Calculated properties

With DFT (PBE), we obtain for Ge₅Si (#156) (remark: without LO-TO splitting) a highest zone-center phonon of 372 cm-1.

With r2SCAN+D3(BJ), we obtain for ordered In₀.₇₅Ga₀.₂₅Te (#156) ((0001) plane strained biaxially by -2%) a strain normal to the (0001) plane of 1.468 %.

With DFT (PBE), we obtain for a 2D form of cadmium selenide a height between the outermost atoms of 0.297 Å, a lattice constant a of 4.424 Å and a mean distance from the Cd site to its 3 nearest neighbours of 2.571 Å.

With PET-OMAD-S+D3(BJ) (machine-learned potential), we obtain for ordered AlAs₀.₅Sb₀.₅ (#156) (uniaxial strain ∥ [11̄00]: +2%, transverse dimensions constant) (remark: without LO-TO splitting) a highest zone-center phonon of 356 cm-1.

With DFT (PBE), we obtain for NbMoAl10 (R-3) (remark: doubtful: it includes the strain energy of another functional's geometry) a formation energy of -0.24 eV/atom.

With DFT (PBEsol), we obtain for V₄Hf₂C₅ (#166) a volume of 11.2 Å³/atom.

With DFT (PBE), we obtain for NbNiAl₂ (#139) a lowest optical phonon at the zone centre (negative if imaginary) of 125.0 cm⁻¹.

Calculations on InGa₂As₂P (#156) with DFT (PBEsol) yield a formation energy of -0.24 eV/atom.

With DFT-LDA, we obtain for TiCu (#187) a lowest optical phonon at the zone centre (negative if imaginary) of 125.8 cm⁻¹.

Calculations on a 2D form of GeBiSbTe₄ with DFT (PBEsol) yield a hole mass (harmonic mean over directions) of 0.429 m_e.

Calculations on Pb2SnTiO6 (P4/mmm) with PET-OMAD-S (machine-learned potential) yield a volume of 12.8 Å³/atom.

Calculations on M'-lutetium tantalate (#13) with DFT (PBEsol) yield an electron effective mass of 1.88 m_e.